Computed values

Ba2SrAg2 [P4/mbm] was studied in HSE06, where its electronic density of states near the Fermi level (within about 0.4 eV) equals 0.637 states/eV per atom. Neutral V_{Ca} in PdY2Ca [P4/mmm] (supercell of 32 atoms) was studied in r²SCAN+rVV10, where its electronic density of states near the Fermi level (within about 0.4 eV) equals 0.964 states/eV per atom. Pb substituting for Si (9-fold site) in ScRh3Si7 [R-3c] (1 in 28) was studied in r²SCAN+SOC, where its electronic density of states near the Fermi level (within about 0.4 eV) equals 0.190 states/eV per atom. Mn4PAs3 [Pm] was studied in PBEsol, where its electronic density of states near the Fermi level (within about 0.4 eV) equals 0.627 states/eV per atom, its degree of spin polarisation around EF equals -42.06 % and its highest spin moment of any atom equals 1.651 Bohr magnetons. Within HSE06, Co4HfAs2 [P42/mnm] is found to have an electronic density of states near the Fermi level (within about 0.4 eV) of 0.197 states/eV per atom, a degree of spin polarisation around EF of 8.84 % and a highest spin moment of any atom of 1.728 Bohr magnetons. Ti_{Mn} in AlFe2Mn [Fm-3m] (1 out of 8) was studied in r2SCAN (remark: not the ground state; doubtful), where its electronic density of states near the Fermi level (within about 0.4 eV) equals 0.958 states/eV per atom, its degree of spin polarisation around EF equals -48.38 %, its total spin moment ms of the cell equals 56.9 Bohr magnetons and its highest spin moment of any atom equals 2.830 Bohr magnetons. Within HSE06, scandium monogermanide (ScGe) [Cmcm] is found to have an electronic density of states near the Fermi level (within about 0.4 eV) of 0.386 states/eV per atom. Within PBEsol, trigonal barium silicide [P-3m1] is found to have an electronic density of states near the Fermi level (within about 0.4 eV) of 0.367 states/eV per atom. A neutral Cu-on-Zr antisite (20-fold site) in ZrCu3 [C2/m] (36-atom cell) was studied in PBEsol, where its electronic density of states near the Fermi level (within about 0.4 eV) equals 0.806 states/eV per atom. Within rMS-RPBEl, a neutral Al-on-Y antisite in Y2NiAl8 [P4/mmm] (33-atom cell) is found to have an electronic density of states near the Fermi level (within about 0.4 eV) of 0.336 states/eV per atom. Within PBEsol, Ni3Co3Fe2 [P-4m2] is found to have an electronic density of states near the Fermi level (within about 0.4 eV) of 0.929 states/eV per atom, a degree of spin polarisation around EF of -37.06 % and a highest spin moment of any atom of 2.686 Bohr magnetons. Within LDA, FeSeF [P3m1] is found to have an electronic density of states near the Fermi level (within about 0.4 eV) of 1.003 states/eV per atom, a degree of spin polarisation around EF of -38.04 % and a highest spin moment of any atom of 2.885 Bohr magnetons.